{"compound": "WMg2SrN4", "space_group": "Pmn2_1, No. 31", "method": "r2SCAN", "a-axis lattice constant [Å]": 7.477, "b-axis length [Å]": 5.741, "unit-cell parameter c [Å]": 5.478}
{"compound": "AlFe3Ge", "space_group": "R-3m, No. 166", "system": "(10-11)-oriented surface, 8.4 Å thick film", "method": "PBEsol", "mean nearest-neighbour (NN) spacing [Å]": 2.395, "geometric slab thickness excluding atomic radii [Å]": 7.444, "shortest nearest-neighbor distance [Å]": 2.341}
{"compound": "CuIr4Y2P3", "space_group": "P-4m2, No. 115", "system": "carbon-on-phosphorus substitution (4-fold site), substitution level 1/12", "method": "PBEsol", "electronic DOS in a window of about ±0.4 eV centered on the Fermi energy [states/eV per atom]": 0.327}
{"compound": "lead(IV) oxide (PbO2)", "space_group": "Pnma, No. 62", "system": "manganese-on-lead substitution, substitution level 1/8", "method": "r2SCAN+rVV10", "substitutional energy [eV]": -2.24}
{"compound": "RuTi3", "space_group": "P4/mmm, No. 123", "system": "magnesium-on-titanium substitution (14-fold site), substitution level 1/24", "method": "HSE06", "substitutional energy [eV]": 0.49}
{"compound": "SrZrPd2", "space_group": "P4/mmm", "method": "MACE-MPA-0 (machine-learned potential)", "remark": "without LO-TO splitting", "highest Γ-point phonon frequency [cm^-1]": 147}
{"compound": "W3VTa2", "space_group": "P4/mmm, No. 123", "system": "(110)-oriented surface, 4.5 Å thick film", "method": "r2SCAN+SOC", "E_vac − EF [eV]": 4.72}
{"compound": "Fe8N", "space_group": "I4/mmm, No. 139", "system": "(101)-oriented surface, 8.3 Å thick film", "method": "HISS", "theoretical band-gap energy [eV]": 0.00}
{"compound": "AuNiY", "space_group": "P2_1/c, No. 14", "system": "silver-on-gold substitution, substitution level 1/8", "method": "r2SCAN+SOC", "electronic DOS in a window of about ±0.4 eV centered on the Fermi energy [states/eV per atom]": 0.638}
{"compound": "CrNi4", "space_group": "I4/m", "system": "(110) surface, 7.8 Å film", "method": "PBEsol", "electronic DOS in a window of about ±0.2 eV centered on the Fermi energy [states/eV per atom]": 1.614}
{"compound": "Al2Co3Ti2", "space_group": "R3m, No. 160", "system": "(11-20)-oriented surface, 5.5 Å thick film", "method": "r2SCAN", "remark": "doubtful: the cells may differ in a second way, such as a distortion that only some of them made, so their differences needn't come from the stated change", "surface energy [J/m2]": 1.54}
{"compound": "PtNb2Te6", "space_group": "C2/m", "system": "sheet, 1 layer", "method": "r2SCAN+rVV10", "theoretical band-gap energy [eV]": 0.00}